LaNi2 (111) on top of Ni2In3 (10-10) by r2SCAN+rVV10 => contact potential -1.12 eV
TaN (11-20) [P-62m] on top of SrGa4 (112) by r2SCAN+rVV10 => contact potential 1.27 eV
ZrSi2 (010) on top of Po (100) by r2SCAN+rVV10 (remark: the work of separation and contact potential missed their lab checks) => contact potential -0.50 eV
Nb4AlC3 (0001) on top of TaN (11-20) [P-62m] by r2SCAN+rVV10 => contact potential -0.50 eV
SrPd2 (100) on top of ZrSi2 (010) by r2SCAN+rVV10 (remark: the work of separation and contact potential missed their lab checks) => contact potential -1.28 eV
Zr (0001) on top of TaN (11-20) [P-62m] by r2SCAN+rVV10 => contact potential -0.67 eV
TaN (11-20) [P-62m] on top of Mg (0001) by r2SCAN+rVV10 => contact potential 1.20 eV
CrB (010) on top of TaN (11-20) [P-62m] by r2SCAN+rVV10 => contact potential -0.92 eV
TaO2 (100) on top of β-W (110) by r2SCAN+rVV10 (remark: the work of separation and contact potential missed their lab checks) => contact potential 0.35 eV